{"compound": "OH adsorption on TiN(111) carrying a complete F overlayer in the positions of the next N plane", "system": "1.08 intact molecules per nm²", "method": "rev-vdW-DF2", "remark": "an idealized termination; at best metastable, as a reacted form is lower in r2SCAN+rVV10; a bond of the surface opens", "shortest O(adsorbate)-Ti(surface) bond length [angstrom]": 2.11}